First-principles data

vdW-DF2 predicts that HfCl<sub>4</sub> on Mo(110) bearing a (2×1) half layer of O at threefold sites (coverage 0.89 per nm², reacted: split into HfCl3 (on Mo and O) and Cl (on Mo), 1 Hf-Cl bond opened) (remark: not checked against measurements; other products may be lower) has a reactive adsorption energy from the gas (negative if exothermic) of -1.52 eV.
optB88-vdW//rev-vdW-DF2 predicts that the reaction Ir(Cp)* + H* → Ir* + CpH* on Al/Ir-terminated IrAl(110) (remark: the same calculation in rev-vdW-DF2 missed its lab check; only an estimate, as no saddle converged) has an activation barrier from the separately adsorbed reactants of 2.69 eV.
r2SCAN on r2SCAN+rVV10 geometries predicts that an N atom (bonded to 2 C and Al; accepting an H bond from N; one of 3 alike) of intact adsorbed Al(NMe2)3 on β-Si3N4(0001) with 6.0 NH2 and 6.0 NH per nm² (coverage 0.67 per nm²) has a Bader charge of N (ground state) of -1.46 e, a Bader charge of N (with the core hole, counting its charge) of -1.29 e, an adsorbate's gain of Bader electrons with the core hole (which overstates the charge transfer) of 0.10 and a range of the initial-state N 1s shifts over the like atoms (highest less lowest) of 0.28 eV.
HSE06 (partly with r2SCAN force constants) + T-matrix and Boltzmann transport gives H in an interstitial position (H<sub>i</sub>) in C (Fd-3m, cubic) (neutral charge state, 1 unpaired electron, defect concentration 1 × 10²⁰ cm⁻³) (remark: the same calculation in r2SCAN missed its lab check; leaves out scattering by the defect's spin or reorientation; from a small supercell, whose images affect the defect strongly) a mean phonon-defect scattering rate from the force-constant change alone (4 THz) of 0.061 ns⁻¹, a mean phonon-defect scattering rate from the force-constant change alone (6 THz) of 0.34 ns⁻¹, a mean phonon-defect scattering rate from the force-constant change alone (8 THz) of 1.2 ns⁻¹, a mean phonon-defect scattering rate from the force-constant change alone (12 THz) of 9.8 ns⁻¹, a mean phonon-defect scattering rate from the force-constant change alone (16 THz) of 73 ns⁻¹ and a mean phonon-defect scattering rate from the force-constant change alone (24 THz) of 54 ns⁻¹.
r2SCAN on r2SCAN+rVV10 geometries gives the reaction Si-Si + NH3 → Si-NH2 + H-Si of one molecule with one Si-Si bond in hydrogenated amorphous silicon (a-Si:H) containing 10% hydrogen (H<sub>12</sub>Si<sub>108</sub> supercell) (for a typical Si–Si bond of 2.36 Å, with 4 Si neighbors on the attacked atom and 4 on the leaving atom, whose other bonds make angles of 88°, 102° and 111° with this bond) (remark: the same calculation in r2SCAN+rVV10 missed its lab check on reaction energies; a learned potential made the glass; other bonds change too; some cells of the glass have a lower form; the search may have missed a lower form) a reaction energy (from the free gas and the empty glass, negative if favourable) of 2.44 eV.
optB88-vdW//rev-vdW-DF2 predicts that the reaction tmm* → CH2C(CH)CH2* + H* on Al-terminated RuAl(100) (tmm: trimethylenemethane) (remark: the same calculation in rev-vdW-DF2 missed its lab check) has an activation barrier from the adsorbed reactant of 1.64 eV.
r2SCAN+rVV10 predicts that a 4-atom Ru cluster on bare rutile TiO2(110) (lowest heaped or upright form) (remark: depends on the slab's thickness) has a shortest Ru-Ru distance within the cluster of 2.35 Å, a shortest distance to a surface O atom of 2.04 Å, a net Bader charge on the cluster of 1.02 e, a net Hirshfeld spin moment on the cluster of 2.0 μB and an adhesion energy against the free cluster frozen in this shape (positive if bound) of 6.13 eV.
ωB97M-V//ωB97X-D3(BJ) predicts that the gas-phase abstraction Ru(cymene)(tmm) + OH → Ru(cyclo[C(C(CH3)2)CHCHC(CH3)CHCH])(tmm) + H2O (cymene: p-cymene, tmm: trimethylenemethane) (remark: this method missed its lab check on activation energies) has an activation enthalpy at 298 K (from separated reactants, doublet path) of -28.6 kJ/mol.